ordered Ga<sub>1.5</sub>Al<sub>0.5</sub>O<sub>3</sub> [Cm]; RPBE; electron effective mass m*: 0.27 mₑ
Mg3AsH3 [Pm-3m]; WC; electron effective mass m*: 0.25 mₑ
ordered Sn<sub>0.2</sub>Si<sub>0.8</sub>C [I-4]; GGA-PBEsol (remark: doubtful); electron effective mass m*: 0.31 mₑ
Ca<sub>2</sub>TiPbO<sub>6</sub> [Fm-3m]; GGA-PBE; electron effective mass m*: 0.38 mₑ
Ba<sub>2</sub>ZnBiSb [Ima2], +1.2% biaxial strain in the (100) plane; GGA-PBE (remark: doubtful: the gap is so narrow that the bands may be inverted); electron effective mass m*: 0.60 mₑ
ordered Mg<sub>0.5</sub>Zn<sub>0.5</sub>O [Cm], +1.5% biaxial strain in the (001) plane; GGA-PBEsol; electron effective mass m*: 0.26 mₑ
cubic perovskite CsPbBr<sub>3</sub>, at 2 GPa; PBE+D3(BJ); electron effective mass m*: 0.17 mₑ
Ga<sub>2</sub>AlN<sub>3</sub> [Imm2], +2% uniaxial strain along [010], other dimensions held; r2SCAN meta-GGA; electron effective mass m*: 0.22 mₑ
orthorhombic SiS<sub>2</sub>, +0.8% biaxial strain in the (001) plane; r2SCAN+D4; electron effective mass m*: 0.89 mₑ
LiNbS3 [R-3]; GGA-PBEsol; electron effective mass m*: 0.81 mₑ
Cs<sub>2</sub>InBiF<sub>6</sub> [Fm-3m]; GGA-PBEsol; electron effective mass m*: 0.41 mₑ
Al<sub>3</sub>AsSb<sub>2</sub> [Imm2]; PBE+D3 (remark: doubtful); electron effective mass m*: 0.09 mₑ
CdIn<sub>2</sub>Se<sub>2</sub>Te<sub>2</sub> [C2]; WC; electron effective mass m*: 0.09 mₑ
Ga2SiO5 [Pnma]; GGA-PBE; electron effective mass m*: 0.34 mₑ
ordered W<sub>0.25</sub>Mo<sub>0.75</sub>Te<sub>2</sub> [Pmm2]; r2SCAN+rVV10 (remark: doubtful); electron effective mass m*: 0.51 mₑ
c-BP; GGA-PBEsol; electron effective mass m*: 0.31 mₑ [measured: electron mass = 0.67 m_e (zincblende, 300 K)]